Q: What does DFT-PBEsol give for AgNiSn (P4/nmm)?
A: The formation energy per atom is -0.05 eV atom⁻¹.

Task: estimate the DFT (r2SCAN) result for Hf₃TiCN₃ (I4mm).
Answer: formation energy per atom -1.74 eV atom⁻¹

Task: estimate the hybrid DFT (HSE06) result for LaAu₄ZnIn (I4̄m2).
Answer: formation energy per atom -0.57 eV atom⁻¹

Task: estimate the r2SCAN+rVV10 result for ordered MoSe₀.₂₅Te₁.₇₅ (Cm).
Answer: formation energy per atom -0.35 eV atom⁻¹

Task: estimate the DFT-PBEsol result for ordered Ge₀.₂₅Sn₀.₇₅O₂ (Pmmm).
Answer: formation energy per atom -1.69 eV atom⁻¹

Task: estimate the rVV10 result for PtNiO₄ (P2/m).
Answer: formation energy per atom -0.72 eV atom⁻¹

Task: estimate the PET-OMAD-S (machine-learned potential) result for Pb₂Ge₃ (R3m).
Answer: formation energy per atom 0.23 eV atom⁻¹

Task: estimate the DFT (LDA) result for La2AlNiO6 (C2/m) (remark: doubtful: it includes the strain energy of another functional's geometry).
Answer: formation energy per atom -3.11 eV atom⁻¹

Q: What does hybrid DFT (HSE06) give for PbSiP2 (I-42d)?
A: The formation energy per atom is -0.03 eV atom⁻¹.

Task: estimate the hybrid DFT (HSE06) result for MgHfCu₂ (P4/mmm) (remark: doubtful: it includes the strain energy of another functional's geometry).
Answer: formation energy per atom -0.06 eV atom⁻¹

Task: estimate the PET-OMAD-S (machine-learned potential) result for Sc₆Al₂CN (Fm3̄m).
Answer: formation energy per atom -0.91 eV atom⁻¹

Q: What does MACE-MPA-0 (machine-learned potential) give for YRhC₂ (Amm2)?
A: The formation energy per atom is -0.40 eV atom⁻¹.